{"compound": "amorphous SiO2 with 4.1 OH per nm²", "system": "RuO4 adsorbed on a full inhibitor layer of butyl(dimethylamino)dimethylsilane (bound by SiMe2(nBu)(NMe2) + H* → SiC6H15* + C2H7N; 2.1 per nm²), less one molecule per cell,, 1.45 nm² cell, gas at 10 Pa", "method": "transition-state theory on optB88-vdW//r2SCAN+rVV10", "remark": "not checked against measurements; one patch of a glass that a learned potential made; the slab has a lower form; with estimated vibrations", "log10 of the equilibrium fractional coverage of the molecular (non-dissociated) precursor state at 250 °C, ignoring its reactions": -6.6}
{"compound": "extra H atom at an interstitial site near the amorphous Al2O3/amorphous In3GaZn2O8 interface", "system": "2.3 Å into the amorphous Al2O3 from interface 1, bonded to 1 O at charge +1, bonded to 1 Ga + 1 In at charge -1, Fermi level at the VBM of amorphous In3GaZn2O8, against H2 molecules", "method": "HSE", "remark": "one site in one model; not checked against measurements", "formation energy of the +1 charge state [eV]": -2.95}
{"compound": "aqueous-phase reaction between Si(OH)3(NHCH3) and H2O forming CH3(NH2) and Si(OH)4", "system": "undissociated molecules at 1 mol/L in pure water, no explicit solvent", "method": "r2SCAN-D4/SMD//B3LYP-D4", "remark": "checked against only a few measurements", "reaction Gibbs energy ΔrG at 25 °C [kJ mol⁻¹]": -54.4}
{"compound": "neutral Al atom interacting with a neutral S atom in vacuum", "system": "lowest electronic state found, head-on collision, by centre-of-mass energy", "method": "scalar-relativistic MP2", "remark": "not checked against measurements", "r_min at 1 eV [Å]": 1.548, "r_min at 3 eV [Å]": 1.493, "r_min at 10 eV [Å]": 1.360, "r_min at 30 eV [Å]": 1.154, "r_min at 100 eV [Å]": 0.850, "r_min at 300 eV [Å]": 0.612}
{"compound": "aqueous [Ga(C3H2O4)(OH)(H2O)3]", "system": "octahedral, singlet, ligand bound by 2 carboxyl O; ligand, in any protonation state: malonate", "method": "ωB97M-V/SMD//B3LYP-D4 with no outer waters", "IAO partial charge of Ga [e]": 1.31, "intrinsic atomic orbital charge on the malonate ligand [e]": -1.35, "average IAO charge per water ligand [e]": 0.20, "q_IAO(OH ligand) [e]": -0.56, "net atomic charge of the most positive H from IAO population analysis [e]": 0.441}
{"compound": "gaseous In(CF3)", "system": "name: (trifluoromethyl)indium", "method": "ωB97M-V without VV10//ωB97X-D3(BJ)", "permanent electric dipole moment [D]": 3.73}
{"compound": "Ir(111), with a quarter layer of O in fcc hollows (2×2)", "system": "O atom (in C10H10Co2O4; bonded to C; O-C 1.18 Å; one of 2 alike) of reacted dicobalt hexacarbonyl tert-butylacetylene (split into C10H10Co2O4 (on Ir), CO (on Ir and O) and CO2 (with O from the slab, with no bond to the surface)), coverage 0.98 per nm²", "method": "r2SCAN ΔSCF on r2SCAN+rVV10 geometries", "remark": "not checked against measurements; other products may be lower", "core-level O 1s binding-energy shift (relative to O bonded to C in gaseous CCTBA, after adding the adsorbate-free surface's work function) [eV]": -3.28, "initial-state part of the O 1s shift (relative to O bonded to C in gaseous CCTBA, after adding the adsorbate-free surface's work function) [eV]": -0.40, "final-state (screening) part of the O 1s shift (relative to O bonded to C in gaseous CCTBA, after adding the adsorbate-free surface's work function) [eV]": -2.88}
{"compound": "reaction Co(acac)3(g) + AlH3(N(CH3)3)(g) → CoAl(s) + 11/2 C2H4(g) + HCN(g) + 6 CO(g) + 5 H2(g)", "system": "acac: acetylacetonate", "method": "ωB97M(2) with measured sublimation enthalpies and rev-vdW-DF2's formation energy of the solid", "remark": "the same calculation in ωB97M-V missed its lab check", "reaction enthalpy at 298 K [eV]": 9.71}